r2SCAN+rVV10//rev-vdW-DF2 predicts that decomposition of adsorbed CHC to adsorbed CH and adsorbed atomic carbon on the Rh(100) surface (remark: not checked against measurements) has a ΔEr (each adsorbed species calculated separately) of -0.97 eV. rev-vdW-DF2 gives the reaction Mo(CH3C(CH2)(CH3)N)((CH3)3CN)(N(CH3)2)2* → Mo((CH3)3CN)(N(CH3)2)2* + CH3C(CH2)(CH3)N* on Si-terminated Mo5Si3(110) (remark: this method puts whole depositions too far uphill) a ΔEr (each adsorbed species calculated separately) of -1.21 eV. r2SCAN+rVV10//rev-vdW-DF2 predicts that PH2* → PH* + H* on the Al-terminated Ni2Al3(10-11) surface (remark: not checked against measurements) has a ΔEr (each adsorbed species calculated separately) of -0.48 eV. rev-vdW-DF2 predicts that CH3OH(ads) → CH3O(ads) + H(ads) on HfSi(210) (Si termination, b < c < a setting) (remark: not checked against measurements) has a ΔEr (each adsorbed species calculated separately) of -0.62 eV. r2SCAN+rVV10//rev-vdW-DF2 predicts that Pt(C2H5)F5* dissociation into PtF5* and C2H5* on Pt(111) (remark: this method puts whole depositions too far uphill) has a ΔEr (each adsorbed species calculated separately) of 0.08 eV. optB88-vdW//rev-vdW-DF2 predicts that the reaction Al(C2H5)Cl* → AlCl* + C2H5* on Al/Ru-terminated RuAl(110) (remark: this method puts whole depositions too far uphill) has a ΔEr (each adsorbed species calculated separately) of -0.07 eV. optB88-vdW//rev-vdW-DF2 gives Ni(CH2CHCH2)* → Ni(CH2CHCH)* + H* on Ni(111) (remark: this method puts whole depositions too far uphill) a ΔEr (each adsorbed species calculated separately) of 0.13 eV. optB88-vdW//rev-vdW-DF2 predicts that the reaction Ir(Cp)* → Ir* + (Cp)* on Ir(100) (remark: this method puts whole depositions too far uphill) has a ΔEr (each adsorbed species calculated separately) of -0.13 eV.